First-principles data

Within r2SCAN+rVV10, SiH2(NHtBu)2 adsorbed on bare Si(100), with buckled dimers (p(2×2)) (molecularly adsorbed at 0.42 per nm²) (remark: at best metastable, as a reacted form is lower in r2SCAN+rVV10) is found to have a substrate deformation energy E<sub>def</sub>,sub of 0.47 eV, an adsorbate distortion energy of 0.70 eV, an adsorbate-surface interaction energy E<sub>int</sub> at the adsorbed geometry of -3.04 eV and a nonlocal dispersion component of E<sub>ads</sub> of -0.67 eV.

the gas-phase dissociative ionization e⁻ + InHMe → InH⁺ + CH3 + 2 e⁻ was studied in ωB97M-V//ωB97X-D3(BJ) (remark: not checked against measurements), where its thermochemical threshold at 0 K equals 9.17 eV.

an interstitial H2 molecule in amorphous In-Ga-Zn oxide (In:Ga:Zn = 3:1:1) (mean over sites beside voids) was studied in HISS (remark: a learned potential made the glass; not checked against measurements), where its lowest single-step barrier for H<sub>2</sub> → M–H + OH (q = 0) equals 0.68 eV and its lowest single-hop migration barrier of H<sub>2</sub> in charge state 0 equals 1.06 eV.

An In atom (with a share of the trapped electrons; neighbours O at 2.16, 2.18, 2.19, 2.23 and 2.65 Å; nearest metal In at 2.83 Å; 5.0 Å from the defect) at interstitial H (charge -1; as a hydroxyl; nearest metals Zn at 2.3 Å, In at 2.6 Å, In at 2.7 Å, In at 3.0 Å and In at 3.0 Å) in amorphous In-Ga-Zn oxide (In:Ga:Zn = 2:1:1) was studied in r2SCAN ΔSCF (remark: not checked against measurements; a learned potential made the glass; it may ionize in a larger cell; metals trap two of the electrons, and in HSE06 such forms are almost never as stable as charge +1; without the cell's charged background, about 0.2 eV higher per unit of positive charge), where its ΔE<sub>B</sub>(In 3d) with respect to the pristine-film In average equals -0.78 eV.

Within CCSD(T)//ωB97X-D3(BJ), the dissociative attachment process e + SnF<sub>3</sub>Cl → F⁻ + SnF<sub>2</sub>Cl in the gas phase (remark: not checked against measurements) is found to have a thermochemical threshold at 0 K of 1.36 eV.

Within binary-encounter-Bethe (BEB) theory on Hartree-Fock orbitals with an ωB97M-V threshold, gaseous CuCp(NMe3) (name: (cyclopentadienyl)(trimethylamine)copper) (remark: not checked against measurements; its ionization threshold is unsure; Hartree-Fock's electronic state may differ from DFT's) is found to have an electron-impact TICS at 50 eV of 22.3 Å², an electron-impact TICS at 70 eV of 24.1 Å², an electron-impact TICS at 100 eV of 24.1 Å², an electron-impact TICS at 200 eV of 20.0 Å², an electron-impact TICS at 500 eV of 12.4 Å² and an electron-impact TICS at 1000 eV of 7.72 Å².

Within PBE0-D3(BJ)/SMD//B3LYP-D4, the aqueous cleavage of the P-O bond of PO(OH)2-OPO(OH)2 (a cluster model of phosphosilicate glass) by HF with H3O⁺ (with 3 extra water molecules treated explicitly, 1 mol L⁻¹ preassembled etchant, via an associative pathway) (remark: this method missed its lab check) is found to have a Gibbs free energy of association of the separated reactants into the reactant complex at 25 °C of -21.9 kJ/mol, a G<sub>rel</sub> of the 1st TS (P–F formation with 3-fold H transfer, 25 °C, separated reactants as reference) of 59.0 kJ/mol, a free-energy difference at 25 °C (first intermediate, an adduct, minus separated reactants) of 48.3 kJ/mol, a relative free energy at 25 °C of the adduct formed as the second intermediate, with the sum of the isolated reactants set to zero of 23.0 kJ/mol, a ΔG(isolated reactants → TS3) at 25 °C with P-O bond breaking and H transfer in TS3 of 28.2 kJ/mol and a free energy of the product complex with respect to the isolated reactants at 25 °C of -43.4 kJ/mol.

Within DLPNO-CCSD(T)/CBS//B3LYP-D4 plus ωB97M-V/SMD solvation, wet-chemical oxidation of the Si-H bond in SiHF<sub>2</sub>-H with aqueous PAA (peracetic acid) (microsolvated by 3 additional H2O, c(etchant) = 1 mol/L, oxidation in multiple steps) (remark: this method missed its lab check; the change with temperature is unreliable) is found to have a lg(k/s⁻¹) per bond from Eyring theory at 80 °C and c(etchant) = 1 mol/L of 0.3.

an anatase TiO<sub>2</sub> supercell of 16 formula units with 1 Ti replaced by Ca and 2 H added interstitially (relaxed to zero stress, lowest-energy configuration sampled, SG C2, axes as in ideal anatase, a ≤ b) was studied in DFT-PBEsol (remark: not checked against measurements), where its lattice constant a equals 3.786 angstrom, its b-axis length equals 3.786 angstrom, its c-axis lattice constant equals 9.789 angstrom, its volume per f.u. equals 35.08 Å^3 and its maximum deviation of the cell angles from 90° equals 0.3 °.

Within PBEsol ΔSCF on r2SCAN+rVV10 geometries, a C atom (bonded to H and 2 C; one of 3 alike) of intact adsorbed MgCp2 on amorphous InGaZnO<sub>4</sub> surface at a coverage of 6.9 OH per nm² (surface coverage 0.86 nm⁻²) (remark: not checked against measurements; one small patch, and a learned potential made the glass; the surface is metastable, as it has a lower form; partly dissociated, with a bond stretched by over 18%; a bond of the surface opens) is found to have a C 1s CLS (zero at C attached to H, 2 C and Mg in gas-phase Mg(Cp)2) of -1.41 eV.

Within r2SCAN+rVV10, NH<sub>2</sub> on clean In<sub>0.5</sub>Ga<sub>0.5</sub>As(110) (molecularly adsorbed at 0.69 per nm²) (remark: the alloy is an ordered stand-in) is found to have a Q<sub>Bader</sub>(adsorbate), net of -0.54 e, a vacuum level shift ΔE<sub>vac</sub> due to adsorption of -0.10 eV and a modulus of the adsorbate's Hirshfeld-projected spin magnetic moment of 0.02 Bohr magnetons.

Within binary-encounter-Bethe (BEB) theory on Hartree-Fock orbitals with an ωB97M-V threshold, gaseous GeOI (name: iodooxogermanium) (remark: not checked against measurements; its ionization threshold is unsure) is found to have an electron-impact TICS at 10 eV of 0.0475 Å², an electron-impact TICS at 12 eV of 0.836 Å², an electron-impact TICS at 15 eV of 2.39 Å², an electron-impact TICS at 20 eV of 4.68 Å², an electron-impact TICS at 30 eV of 7.42 Å² and an electron-impact TICS at 50 eV of 9.17 Å².